Computed values

| Crystal | Symmetry | System | Method | Result |
|---|---|---|---|---|
| Na2Cu2TiTe4 | C2/m | - | r²SCAN+rVV10 | sizes of spin moments (with spin-orbit coupling, Ti) 0.33 μB |
| In2SrBa2O6 | I4/mmm | - | r²SCAN | elastic constant (C11) 170 GPa; elastic constant (C12) 111 GPa; elastic constant (C13) 56.5 GPa; elastic constant (C33) 162 GPa; elastic constant (C44) 39.5 GPa; elastic constant (C66) 77.1 GPa |
| Al2Th3 | P4/mbm | - | r²SCAN | wavelength (dip in reflectance) 580 nm; reflectance (dip in reflectance) 67 % |
| L12 PdCu3 | Pm-3m | - | r²SCAN | bulk modulus 169 GPa |
| Ni3Li2AsO8 | R-3 | - | r²SCAN+U shifted to the HSE06 gap | refractive index at long wavelengths 2.29; electronic permittivity 5.24; refractive index at 589 nm 2.51; birefringence at long wavelengths 0.069; birefringence at 589 nm 0.150; onset of direct absorption at 1 per μm 2.60 eV |
| MoMnRb2N4 | C2 | - | r²SCAN | mean Bader basin volume (Rb) 25.1 Å³; mean Bader basin volume (Mn) 9.1 Å³; mean Bader basin volume (Mo) 12.4 Å³; mean Bader basin volume (N) 17.5 Å³ |
| Ga3Ni4MgLa2 | P-4m2 | - | r²SCAN | absorption of a small sphere in water (400 to 700 nm) 21 μm²/μm³; absorption of a small sphere in water (700 to 1350 nm) 5.9 μm²/μm³ |
| ordered IrGe0.25Si0.75 | Pm | - | r²SCAN | reflectance (450 nm) 43 %; reflectance (550 nm) 37 %; reflectance (633 nm) 33 %; reflectance (650 nm) 33 % |
| PuCdTl2Se4 | P2/m | - | r²SCAN+rVV10 | hole mass (at 20° from the normal to the ab plane) 0.34 m_e; hole mass (along b) 0.66 m_e; hole mass (at 20° from a) 3.4 m_e |
| NpZnKSe3 | Cmcm | - | r²SCAN+rVV10 | site moments (Np) 3.74 μB |
| AuCsSe2 | Cmcm | - | r²SCAN+rVV10 | mean Bader basin volume (Cs) 39.9 Å³; mean Bader basin volume (Au) 26.3 Å³; mean Bader basin volume (Se) 37.0 Å³ |
| Chevrel-phase Mo6ErSe8 | - | - | r²SCAN | elastic constant (C11) 111 GPa; elastic constant (C12) 49.2 GPa; elastic constant (C13) 59.2 GPa; elastic constant (C33) 212 GPa; elastic constant (C44) 47.4 GPa; elastic constant (C14) 14.0 GPa |
| IrBi7Br12 | R-3m | - | r²SCAN+rVV10 | energy above hull 7 meV/atom; cohesive energy 2.82 eV/atom; density 6.50 g/cm³; formation energy with spin-orbit coupling -0.607 eV/atom |
| Bi2LiCl7 | P-1 | - | r²SCAN+rVV10 | electrons per atom (filled shells, Bi 6s) 2.0; band centre from the valence band top (filled shells, Bi 6s) -8.84 eV; electrons per atom (filled shells, Bi 6p) 1.8; electrons per atom (filled shells, Cl 3p) 5.5; band centre from the valence band top (filled shells, Cl 3p) -1.63 eV |
| Sr2CaPt4Sb3 | P-4m2 | - | r²SCAN | nearest neighbours (Pt–Sb) 2.59 Å; nearest neighbours (Ca–Pt) 2.80 Å; nearest neighbours (Sr–Pt) 3.44 Å |
| BaCs4F6 | R-3c | - | r²SCAN | electrons per atom (filled shells, Cs 5p) 5.9; band centre from the valence band top (filled shells, Cs 5p) -5.24 eV; electrons per atom (filled shells, Ba 5p) 5.9; band centre from the valence band top (filled shells, Ba 5p) -8.75 eV; electrons per atom (filled shells, F 2p) 5.8; band centre from the valence band top (filled shells, F 2p) -0.52 eV |
| Sn2Na6Se7 | C2/c | - | r²SCAN+rVV10 | nearest neighbours (Sn–Se) 2.50 Å; nearest neighbours (Na–Se) 2.86 Å |
| AuPb2Br6 | P21/c | - | r²SCAN+rVV10 | formation energy -0.72 eV per atom |
| Os2BaP2 | I4/mmm | recoil-free γ-ray resonance absorption by osmium-189 | r²SCAN | isomer shift against a source of ¹⁸⁹Ir (Os) 0.61 mm/s |
| Ir6Rh5V | Immm | recoil-free γ-ray resonance absorption by iridium-193 | r²SCAN | mean isomer shift against Ir metal 0.63 mm/s |
| Ga3Au4MgLa2 | P-4m2 | - | r²SCAN | states at the Fermi level per eV per atom of its element (La 5d) 1.09; states at the Fermi level per eV per atom of its element (La 4f) 0.11; states at the Fermi level per eV per atom of its element (Au 5d) 0.11; states at the Fermi level per eV per atom of its element (Ga 4s) 0.044; states at the Fermi level per eV per atom of its element (Ga 4p) 0.59 |
| ZnSr2Si | P21/m | - | r²SCAN | reflectance (450 nm) 41 %; reflectance (550 nm) 47 %; reflectance (633 nm) 51 %; reflectance (650 nm) 51 % |
| Sr2CmNbO6 | P21/c | - | r²SCAN | quadrupole coupling size (Nb) 13.4 MHz; highest NQR line (Nb) 2.13 MHz |
| UNaRbBr6 | P-31c | - | r²SCAN+U | volume 39.9 Å³ per atom |